First-principles data

Formula; Symmetry; System; Functional; Mean screening shift of the Ir 4f7/2 core level [eV]
hexagonal Ca1 Ir1 Sn1; P-62m; element: Ir; r2SCAN meta-GGA; 0.26